With r2SCAN, we obtain for BeZn2CdSeTe3 [Pm] (remark: without LO-TO splitting) a top zone-centre optical mode of 458 cm^-1.
Calculations on monoclinic LiLu2TaO6 [P2_1/c] with AK13 yield an electron effective mass m* of 1.65 m_e.
With PBEsol, we obtain for Ti2RuMoC4 [P2/m] a calculated E_gap of 0.00 eV.
With HSE06, we obtain for tetragonal CaIr2As2 [I4/mmm] (on the lattice of SrIr2As2) a density of electronic states g(E) within roughly 0.2 eV on either side of the Fermi level of 0.333 states/eV per atom.
With HSE06, we obtain for orthorhombic RbAgZnSe2 [Cmme] a calculated E_gap of 2.49 eV.
With PET-OMat-S (machine-learned potential), we obtain for orthorhombic WMoSiGe3 [Amm2] a volume of 14.9 Å³ per atom.
Calculations on rhombohedral Mg2HfTiO6 [R3] (-1.5% uniaxial strain along [0001]) with r2SCAN yield a mean ε_trans of 0.353 %.
With LDA, we obtain for Bi2Te3-type In2Te3 [R-3m] (remark: without LO-TO splitting) a top zone-centre optical mode of 146 cm^-1.
With WC, we obtain for In2TeS5 [P1] (remark: doubtful) a hole eff. mass (directional harmonic avg.) of 2.160 m_e.
Calculations on Fr6O2IBr [P-6m2] with PBEsol yield an electron effective mass m* of 0.25 m_e.
With r2SCAN, we obtain for ScAlN2 [P4/mmm] (at 6 GPa) a volume of 9.8 Å³ per atom.
Calculations on tetragonal Cu2AlBSe4 [I-4] (-3% uniaxial strain along [001]) with PET-MAD-S 1.6 (machine-learned potential) yield a lowest q = 0 optical phonon frequency ν_opt (minus sign if imaginary) of 66.73 cm^-1.
Calculations on rhombohedral BeCdZn2S4 [R3m] (-1.5% biaxial strain in the (0001) plane) with r2SCAN (remark: without LO-TO splitting) yield a top zone-centre optical mode of 605 cm^-1.
Calculations on orthorhombic LaInSe3 [Pnma] with r2SCAN+SOC (remark: doubtful: it includes the strain energy of another functional's geometry) yield a formation enthalpy of -1.49 eV atom⁻¹.
With MACE-MPA-0 (machine-learned potential), we obtain for orthorhombic MgSc2In [Pmmm] a formation enthalpy of -0.26 eV atom⁻¹.
Calculations on monoclinic YScO4 [Cm] (+1% biaxial strain in the (010) plane) with PBEsol yield a lowest q = 0 optical phonon frequency ν_opt (minus sign if imaginary) of 161.6 cm^-1, a mean electronic dielectric constant ε∞ of 4.581 and a n∞ (orientational average) of 2.140.
With r2SCAN, we obtain for tetragonal RbKMgH4 [I4mm] (at 20 GPa) a calculated E_gap of 4.27 eV.
Calculations on cubic CaGeF6 [Fm-3m] (at 4 GPa) with SevenNet-l3i5 (machine-learned potential) yield a volume of 16.3 Å³ per atom.
With r2SCAN, we obtain for C40 VSi2 (+0.75% shear strain between [11-20] and [1-100]) a density of electronic states g(E) within roughly 0.2 eV on either side of the Fermi level of 0.545 states/eV per atom, a strain energy Es of 0.379 meV atom⁻¹ and a τ_shear of 1.294 GPa.
Calculations on tetragonal W5Mo4 [I4/mmm] (at 10 GPa) with PBEsol yield a volume of 15.1 Å³ per atom.
Calculations on orthorhombic TiMnIrNi [Pmmm] with PBEsol (remark: not the ground state; doubtful: it relaxed to a cell whose proportions differ from the given one's by over 8%) yield an incompressibility of 175 GPa.
With HSE06, we obtain for trigonal CsRb2Br3 [P-3m1] a formation enthalpy of -1.94 eV atom⁻¹.
With revPBE0, we obtain for InAl2N3 [Imm2] (+3.6% biaxial strain in the (001) plane, other dimensions held) a calculated smallest direct gap of 3.356 eV.
Calculations on monoclinic Sr2ScSbO6 [C2/m] with GAM yield an electron effective mass m* of 0.62 m_e.